Computed values

| Formula | Case | Functional | Remark | min. Ga-N bond distance [Å] | Maximum Ga–N bond length [Å] | Length of the Ga-O bond to the adsorbed species [Å] |
|---|---|---|---|---|---|---|
| clean GaN(10-10) | surface Ga atom (bonded to 3 N, and to O of the adsorbate; 0.1 Å below the adsorbate-free surface's top heavy atom) beside intact adsorbed H2O2, surface coverage 1.01 nm⁻² | r²SCAN+rVV10 | at best metastable, as a reacted form is lower | 1.84 | 1.92 | 2.05 |